First-principles data

crystal; case; theory; remark; quadrupole coupling C_Q of ¹¹⁵In [MHz]; field-gradient asymmetry η
a-InGaZnO4 cooled at a rate of 270 × 10¹² K/s; "In atom (bonded to 4 O and 1 H; to 5 O without the defect; 2.06 Å from the defect) at an O vacancy holding one H (charge +1; as H on metal; the missing O was bonded to 2 In and 2 Zn; nearest metals In at 1.9 Å, In at 2.4 Å, Zn at 2.8 Å, Zn at 2.8 Å and Zn at 3.0 Å)"; r²SCAN; "such values missed their lab check, which had only other elements; a learned potential made the glass"; 222; 0.84